Simulation summary

When RuHF4 on the Al-terminated (100) surface of RuAl is calculated with rev-vdW-DF2, the shortest adsorbate-to-substrate Ru–Al bond distance is 2.73 angstrom, the shortest adsorbate-to-substrate F–Al bond distance is 1.78 angstrom, the Ru-F bond length of the adsorbed species is 2.13 angstrom and the Ru-H bond length of the adsorbed species is 1.60 angstrom.